{"formula": "WSi2", "sg": "I4/mmm", "case": "Ag solute, Δμ_i ≤ 0 and vacancy E_f ≥ 0 as the only bounds on the rich limits, no limits from other compounds", "xc": "r2SCAN meta-GGA", "remark": "this method missed its lab check; may not be converged with the cell's size; this route is in doubt", "equilibrium activation energy for diffusion by the W vacancy mechanism, relative to its most stable site (W-rich limit) [eV]": 11.85, "Q (V_Si mechanism, equilibrium, W-rich, from the most stable site) [eV]": 2.60, "Q (V_W mechanism, equilibrium, Si-rich, from the most stable site) [eV]": 9.51, "equilibrium activation energy for diffusion by the Si vacancy mechanism, relative to its most stable site (Si-rich limit) [eV]": 3.07}
{"formula": "freestanding polar orthorhombic (Pmn2_1) HfO2 (010) slab with 2 cation layers", "case": "indexed with a = 3.4 Å, b = 5.1 Å, c = 3.8 Å, no adsorbates", "xc": "r2SCAN+rVV10", "remark": "not checked against measurements; the k-mesh can miss a band edge", "electron affinity E_vac − E_C (bulk E_C, avg. of both faces) [eV]": 2.99}
{"formula": "gas-phase reaction Mg(thd)2 + NH3 → Mg(NH2)(thd) + Hthd", "case": "thd: 2,2,6,6-tetramethyl-3,5-heptanedionato", "xc": "r2SCAN-D4//PBE0-D3(BJ)", "remark": "not checked against measurements", "heat of reaction at 298 K (ΔH, negative if exothermic) [kJ mol⁻¹]": 197.6}
{"formula": "elementary step OC(O)C(O)CC(O)O* + * → CC(O)C(O)O* + CO2* on Cu(111)", "xc": "harmonic transition-state theory on RPBE//rev-vdW-DF2", "log10 of the forward rate constant in s⁻¹ at 200 °C": 8.5, "log10 of the forward rate constant in s⁻¹ at 300 °C": 9.4, "log10 of the forward rate constant in s⁻¹ at 400 °C": 10.0, "common logarithm of the rate constant of the back reaction in s⁻¹ per site, at 300 °C and unit coverages": 1.4}
{"formula": "bare AlN(10-10)", "case": "surface Al atom (bonded to 3 N, and to C of the adsorbate; 0.1 Å above the adsorbate-free surface's top heavy atom) beside intact adsorbed GaMe3, coverage 1.08 per nm²", "xc": "PBEsol ΔSCF on r2SCAN+rVV10 geometries", "remark": "its lab check passed, but had no case like this; partly dissociated, with a bond stretched by over 18%; at best metastable, as a reacted form is lower", "Al 2p3/2 CLS relative to the substrate component [eV]": 0.02}
{"formula": "atomic Cl adsorbed on bare hexagonal La2O3(0001)", "case": "areal density of adsorbates: 0.83 nm⁻²", "xc": "r2SCAN+rVV10", "total Bader charge summed over the adsorbate atoms, net of nuclear charge [e]": -0.78, "vacuum level shift ΔE_vac due to adsorption [eV]": 0.52, "modulus of the adsorbate's Hirshfeld-projected spin magnetic moment [μB]": 0.03}
{"formula": "amorphous TiO2 surface bearing 4.1 OH groups per nm²", "case": "trimethoxy(propyl)silane adsorbed, 1.46 nm² supercell, gas pressure 10 Pa", "xc": "transition-state theory on ωB97M-V//r2SCAN+rVV10", "remark": "not checked against measurements; one patch of a glass that a learned potential made", "log10 θ_mol,eq (fractional, non-reactive) at 250 °C": -3.5}
{"formula": "rock-salt ZrN", "sg": "Fm-3m", "case": "Mo on Zr's site", "xc": "GGA-PBEsol", "remark": "not checked against measurements", "hydrostatic strain-induced shift in formation energy at ΔV/V = -1.5% [meV]": -103, "hydrostatic strain-induced shift in formation energy at ΔV/V = +1.5% [meV]": 99, "ΔE_f at -2% biaxial strain in the (001) plane [meV]": -238, "ΔE_f at +2% biaxial strain in the (001) plane [meV]": 202, "change in defect formation energy at -1% strain under uniaxial stress along [100] [meV]": -48, "change in defect formation energy at +1% strain under uniaxial stress along [100] [meV]": 43}
{"formula": "amorphous mixed oxide of indium, gallium and zinc in the atomic proportions 1:1:2", "case": "In atom (with a share of the trapped electrons; neighbours O at 2.11, 2.23, 2.24, 2.32 and 2.32 Å; nearest metal In at 2.86 Å; 3.62 Å from the defect) at an O vacancy holding one H (charge -1; as H on metal; the missing O was bonded to 1 In and 2 Zn; nearest metals Zn at 1.9 Å, Zn at 2.3 Å, Zn at 2.9 Å, In at 2.9 Å and Zn at 3.3 Å)", "xc": "r2SCAN meta-GGA", "remark": "a learned potential made the glass; it may ionize in a larger cell; metals trap two of the electrons, and in HSE06 such forms are almost never as stable as charge +1; includes a lasting rearrangement of the glass", "change in s-orbital occupation in the atomic sphere relative to the same atom in the defect-free structure": 0.07}
{"formula": "a-GaZnO (Ga:Zn = 5:1)", "case": "Zn atom (bonded to 5 O; 3.56 Å from the defect) at an O vacancy (charge 0; the missing O was bonded to 2 Ga and 2 Zn; nearest metals Ga at 1.5 Å, Ga at 1.7 Å, Zn at 2.5 Å, Zn at 2.6 Å and Ga at 3.3 Å)", "xc": "r2SCAN meta-GGA", "remark": "such values missed their lab check; a learned potential made the glass", "C_Q(⁶⁷Zn) [MHz]": 23.3, "electric-field-gradient (EFG) asymmetry η": 0.77}
{"formula": "Ru(0001) (clean surface)", "case": "inhibitor layer of hexafluoroacetylacetone (enol) (bound by Hhfac → C5HO2F6* + ½ H2), 1.57 nm² surface unit cell, packing density 0.6 molecules/nm²", "xc": "r2SCAN+rVV10", "mean d_O-Ru at the adsorbate-surface interface [angstrom]": 2.12, "mean d_C-Ru at the adsorbate-surface interface [angstrom]": 2.21, "mean Q_Bader of a molecule's largest adsorbed fragment [e]": -1.46, "change in cell dipole moment relative to the uninhibited surface, positive with the positive end outward [e Å]": -0.18}
{"formula": "t-Hf0.5Zr0.5O2 (112) slab in vacuum (P42/nmc, 8 cation layers)", "case": "layered order with alternate Hf and Zr planes, 3.6 × 3.6 × 5.2 Å reference cell for indices, 1×2 in-plane repeat, no surface passivation", "xc": "PBEsol on r2SCAN+rVV10 geometries", "remark": "not checked against measurements; the film left that phase as it relaxed, and what it became depends on the search", "surface excess energy per unit area relative to the parent crystal, averaged over both sides [J/m²]": 1.416, "excess energy over the monoclinic bulk crystal (space group P21/c) [meV per cation]": 511.6, "abs. face-to-face vacuum-level offset [eV]": 0.00}
{"formula": "LaF3(0001)", "case": "ligand transfer F* + Sn(acac)2 → acac* + SnF(acac), which hands acac to a top La atom (originally bonded to 9 F), 1.33 nm² cell", "xc": "ωB97M-V//r2SCAN+rVV10", "remark": "r2SCAN+rVV10 missed its lab check on barriers; a higher saddle may lie on the way; a lower path may exist; the ligand ends on another atom; the saddle covers only a later part of the step", "highest overall barrier between any state and a later state, with the desorption step counted [eV]": 1.35}
{"formula": "Si(001)-2×1 with adsorbed H on all spectator sites", "case": "band of the scissor of SiH2 bonded to two Si (one mode per cell) at the reacting site before the step Cl* + H* → HCl(g) (with one atom from each of two neighbouring top atoms that aren't dimerised (SiH-Cl and SiH-H); each site atom also has an outer H), cell area 2.4 nm²", "xc": "GGA-PBEsol", "remark": "not checked against measurements; rough, from few k-points", "IR intensity per cell summed over both in-plane directions [km/mol]": 4.4}
{"formula": "perovskite polymorph of KTaO3", "case": "epitaxial (001) film, -1% in-plane biaxial strain, P4mm symmetry", "xc": "DD-PBE0 on r2SCAN+rVV10 geometries", "remark": "not checked against measurements", "theoretical VBM–CBM gap [eV]": 3.86}
{"formula": "uncharged aqueous species [MoOF4(HF)]", "case": "singlet with a distorted octahedral ligand arrangement", "xc": "ωB97M-V/SMD//B3LYP-D4 with no outer waters", "HOMO eigenvalue [eV]": -13.720, "LUMO energy level (E_LUMO, potentially a diffuse state) [eV]": -2.368, "implicit-solvent free energy of solvation [kJ mol⁻¹]": -34.0, "electric dipole moment (μ) [D]": 2.71}